Calculations on the (110) surface of GaSnTe2 (P4/mmm) (6.1 Å film) with DFT-PBEsol yield a WF of 4.35 eV.
Calculations on a 2D form of WSe<sub>2</sub> with rev-vdW-DF2 yield an IP of 5.33 eV.
Calculations on a Ga<sub>Si</sub> center (site 2 of 3) in V<sub>2</sub>Si<sub>3</sub>C<sub>5</sub> (P3m1) (substitution level 1/12) with DFT-PBE yield a mean density of states in a window of roughly ±0.4 eV centred on E<sub>F</sub> of 0.389 states/eV per atom.
With DFT-PBEsol, we obtain for a (0 0 1) slab of epsilon-Ti<sub>2</sub>N (slab thickness = 6.0 Å) a surface energy per unit area of 2.98 J m-2.
Calculations on an Al<sub>Co</sub> center (site 2 of 2) in Co<sub>3</sub>Ni<sub>2</sub>Si<sub>10</sub> (C2/m) (substitution level 1/6) with DFT-PBE yield a mean density of states in a window of roughly ±0.4 eV centred on E<sub>F</sub> of 0.269 states/eV per atom.
With DFT-PBEsol, we obtain for a Zn<sub>Cd</sub> center in Ag<sub>5</sub>CdSn<sub>2</sub> (Pmm2) (substitution level 1/4) a mean density of states in a window of roughly ±0.4 eV centred on E<sub>F</sub> of 0.273 states/eV per atom.
Calculations on ordered Hg<sub>0.2</sub>Zn<sub>0.8</sub>S<sub>0.6</sub>Te<sub>0.4</sub> (R3m) with PET-OMAD-S (machine-learned potential) yield a volume of 23.5 A^3/atom.
With DFT-PBEsol, we obtain for the (100) surface of CeCuSb2 (P4/nmm) (4.3 Å film) a surface energy per unit area of 0.94 J m-2.
Calculations on a 2D form of BiSbSe<sub>3</sub> (R3m) (thickness 1 layer) with DFT-HSE06 yield a computed bandgap energy of 1.21 eV.
With DFT (LDA), we obtain for a (1 1 0) slab of rock-salt MgO (slab thickness = 8.8 Å) an IP of 4.93 eV. Experimentally, MgO (Fm-3m) has an ionisation energy of 6.7 eV (MIES).
Calculations on a Ta<sub>i</sub><sup>×</sup> center in LuScTa<sub>2</sub>O<sub>8</sub> (P2) (24-atom host supercell) with DFT-PBE yield a net spin magnetic moment per cell of 1 Bohr magnetons and a highest spin moment of any atom of 0.478 Bohr magnetons.
With DFT-PBEsol, we obtain for a (0 1 0) slab of ordered In<sub>0.5</sub>Ga<sub>0.25</sub>Al<sub>0.25</sub>P (Cm) (slab thickness = 8.0 Å) an average distance from each atom to its closest neighbor of 2.380 angstrom, a distance between the top and bottom atomic planes of the slab of 6.681 angstrom and a min. internuclear distance of 2.305 angstrom.